DFT results

## Ni$_{2}$Si(100) on top of BiS$_{2}$(10$\bar{1}$)
r²SCAN+rVV10 results
remark: this method failed a lab check: work of separation
work of separation: 1.94 J/m²